Computed values

| Compound | Space group | Case | Method | Remark | Result |
|---|---|---|---|---|---|
| Ru-Al compound Ru<sub>2</sub>Al<sub>3</sub> | #139 | Cl randomly substituted for Al, defect-to-lattice-site ratio 6.0:100, corresponding to 10% of the aluminum positions | LDA on PBEsol geometries | - | density of states at the Fermi level 0.23 states/(eV atom) |
| non-crystalline Ta45Ti30N25 | - | melt-and-quench method | r2SCAN on PBEsol geometries | a learned potential made the glass | density of states at the Fermi level 0.62 states/(eV atom) |
| rhodium silicide (RhSi) | Pnma, #62 | randomly distributed Si vacancies, defect-to-lattice-site ratio 12.0:100, corresponding to 24% of the silicon positions | LDA on PBEsol geometries | the lattice partly rebuilt itself on relaxing; a cell changed shape, which a film might not allow; not fully relaxed | density of states at the Fermi level 0.43 states/(eV atom) |
| niobium arsenide (NbAs) | I4_1md, #109 | freestanding 2.95 nm (001) film, 20 atomic layers thick, inequivalent surfaces, Nb-terminated top covered by an ordered oxygen overlayer at 8.3 atoms nm⁻² | RPBE on rescaled r2SCAN geometries | - | density of states at the Fermi level (per atom of the conductor) 0.190 states/(eV atom) |
| non-crystalline Ir35Ti65 | - | melt-and-quench method | r2SCAN on PBEsol geometries | a learned potential made the glass | density of states at the Fermi level 0.95 states/(eV atom) |
| tantalum disilicide (TaSi2) | P6_222, #180 | freestanding 1.61 nm (10-10) film, 23-atomic-layer slab with two Si-terminated surfaces, each cleaved 0.66 Å above the underlying Si layer | DFT (r2SCAN) | - | density of states at the Fermi level 0.425 states/(eV atom) |
| tungsten (W) | Im-3m, #229 | randomly distributed Pt_W substitutional defects, concentration of 3.0 per 100 host sites | r2SCAN on PBEsol geometries | - | density of states at the Fermi level 0.48 states/(eV atom) |
| titanium disilicide (TiSi2) | Fddd, #70 | randomly distributed Zr_Ti substitutional defects, defect-to-lattice-site ratio 6.2:100, corresponding to 19% of the titanium positions | r2SCAN on PBEsol geometries | - | density of states at the Fermi level 0.35 states/(eV atom) |